Calculated properties

LDA run on NiCu₃Al₃ (space group Cm), -1.5% uniaxial strain along [010] finished: calculated band gap = 0.00 eV
PBEsol run on LaRu₂Ge₂ (space group I4/mmm), on the lattice of HoRu2Ge2 finished: calculated band gap = 0.00 eV
LAK run on Bi₂RuFeO₆ (space group C2/m), at 1.5 GPa finished: calculated band gap = 0.00 eV
r2SCAN0 run on yttrium orthoniobate (space group Pmn2₁) finished: calculated band gap = 5.15 eV; vs experiment: YNbO4 (C2/c): band gap 4.1 eV
HSE06 run on Cd₅Se₂Te₃ (space group I4̄m2), +3.6% shear strain between [110] and [001] finished: calculated band gap = 1.36 eV; vs experiment: unstrained CdSe0.4Te0.6 (alloy): band gap 1.32 eV (minimum of gap versus composition)
PBE run on Ru₄Ge₃Si (space group R3), +1% biaxial strain in the (11-20) plane (remark: doubtful: the gap is so narrow that the bands may be crossed or inverted) finished: calculated band gap = 0.07 eV
LDA run on Na2TaNbO6 (space group R-3) finished: calculated band gap = 2.31 eV
PBEsol run on Sr₂BiNbO₆ (space group I4/m) finished: calculated band gap = 2.11 eV
revPBE run on RuCo₃Si₄ (space group R3), -0.5% uniaxial strain along [1-100] finished: calculated band gap = 0.00 eV
vdW-DF run on Mo₄SSe₇ (space group Cm), at 1 GPa finished: calculated band gap = 0.83 eV
PBE run on TaTiN2 (space group P-6m2) finished: calculated band gap = 0.00 eV
PBEsol run on CrB-type vanadium monoboride, -0.75% biaxial strain in the (001) plane finished: calculated band gap = 0.00 eV; vs experiment: unstrained VB (Cmcm): band gap 0 eV (metallic, no gap)